Computed values

formula	space group	method	V/N [Å³/atom]
MgSeO4·2H2O	I-43d	r2SCAN	9.9